Within r2SCAN-D4//ωB97X-D3(BJ), the dissociative attachment of a free electron to PdOBr (gas phase, products PdO⁻ and Br) (remark: not checked against measurements) is found to have a minimum energy thermochemically required for the reaction at 0 K of 1.23 eV.
dissociative electron attachment to gas-phase HfCl4(CO) producing HfCl4⁻ and CO was studied in PBE0-D3(BJ)//ωB97X-D3(BJ) (remark: not checked against measurements), where its minimum energy thermochemically required for the reaction at 0 K equals -0.84 eV.
Within B2GP-PLYP-D3(BJ)//ωB97X-D3(BJ), the gas-phase dissociative ionization e⁻ + ZnCl2(PMe3) → ZnCl(PMe3) + Cl⁺ + 2 e⁻ (remark: not checked against measurements) is found to have a minimum energy thermochemically required for the reaction at 0 K of 17.53 eV.
dissociative electron attachment to gas-phase SiH2(NH2)2 forming NH2⁻ and SiH2(NH2) was studied in B2GP-PLYP-D3(BJ)//ωB97X-D3(BJ) (remark: not checked against measurements), where its minimum energy thermochemically required for the reaction at 0 K equals 3.86 eV.
Within ωB97M-V//ωB97X-D3(BJ), the reaction MnF3(g) + e⁻ → MnF2⁺(g) + F⁻(g) + e⁻ (remark: not checked against measurements) is found to have a minimum energy thermochemically required for the reaction at 0 K of 10.94 eV.
the dissociative attachment of a free electron to GeBr2I2 (gas phase, products GeBrI2⁻ and Br) was studied in PBE0-D3(BJ)//ωB97X-D3(BJ) (remark: not checked against measurements), where its minimum energy thermochemically required for the reaction at 0 K equals -0.76 eV.
the gas-phase dissociative electron attachment e⁻ + PCl2(NHMe) → PCl2 + NHMe⁻ was studied in CCSD(T)//ωB97X-D3(BJ) (remark: not checked against measurements), where its minimum energy thermochemically required for the reaction at 0 K equals 2.90 eV.
the gas-phase dissociative electron attachment e⁻ + GeClBr3 → GeClBr2 + Br⁻ was studied in ωB97M-V//ωB97X-D3(BJ) (remark: not checked against measurements), where its minimum energy thermochemically required for the reaction at 0 K equals -0.22 eV.
Within PBE0-D3(BJ)//ωB97X-D3(BJ), the gas-phase dissociative electron attachment e⁻ + MoO2(OEt) → MoO2⁻ + OEt (remark: not checked against measurements; a structure keeps a stray imaginary mode) is found to have a minimum energy thermochemically required for the reaction at 0 K of 2.25 eV.
the gas-phase dissociative electron attachment e⁻ + SnH2(PMe3) → SnH(PMe3)⁻ + H was studied in r2SCAN-D4//ωB97X-D3(BJ) (remark: not checked against measurements; a ground state's spin is unsure), where its minimum energy thermochemically required for the reaction at 0 K equals 2.22 eV.
Within B2GP-PLYP-D3(BJ)//ωB97X-D3(BJ), dissociative electron attachment to gas-phase Ir(CO)(PF3) producing Ir(PF3)⁻ and CO (remark: not checked against measurements; includes a large, rough spin-orbit shift; a ground state's spin is unsure) is found to have a minimum energy thermochemically required for the reaction at 0 K of 0.62 eV.
the gas-phase electron–SnF2Br collision process yielding the SnFBr⁺ fragment ion, a neutral F atom and 2 free electrons was studied in B2GP-PLYP-D3(BJ)//ωB97X-D3(BJ) (remark: not checked against measurements), where its minimum energy thermochemically required for the reaction at 0 K equals 12.85 eV.
the gas-phase dissociative electron attachment e⁻ + NH2OH → H2NO⁻ + H (parent molecule: hydroxylamine) was studied in r2SCAN-D4//ωB97X-D3(BJ) (remark: not checked against measurements), where its minimum energy thermochemically required for the reaction at 0 K equals 3.00 eV.
the gas-phase dissociative ionization e⁻ + FeCl2(CO)3 → FeCl(CO)3 + Cl⁺ + 2 e⁻ was studied in PBE0-D3(BJ)//ωB97X-D3(BJ) (remark: not checked against measurements; a ground state's spin is unsure), where its minimum energy thermochemically required for the reaction at 0 K equals 15.69 eV.
the electron-attachment-induced cleavage of vapor-phase InFCl2 into neutral InCl2 and the atomic fluorine anion was studied in B2GP-PLYP-D3(BJ)//ωB97X-D3(BJ) (remark: not checked against measurements), where its minimum energy thermochemically required for the reaction at 0 K equals 1.05 eV.
Within PBE0-D3(BJ)//ωB97X-D3(BJ), the gas-phase dissociative ionization e⁻ + ZnHBr → ZnH + Br⁺ + 2 e⁻ (remark: not checked against measurements) is found to have a minimum energy thermochemically required for the reaction at 0 K of 15.77 eV.